Calculated properties

| Compound | System | Functional | Remark | log10 of the reactive uptake coefficient at 300 °C, excluding site blocking by the layer |
|---|---|---|---|---|
| MoCl$_5$(ads) → MoCl$_4$(ads) + Cl(ads) on Mo(110) at a NH precoverage of 5.3 nm⁻² | supercell area of 1.12 nm² | harmonic transition-state theory on optB88-vdW//rev-vdW-DF2 | the same calculation in rev-vdW-DF2 missed its lab check on clean surfaces' barriers; the layer rearranges into a higher form than its reference, and a lower one may exist; may be too fast, as any rise to the separated fragments isn't counted; further bonds break past the saddle | 0.0 |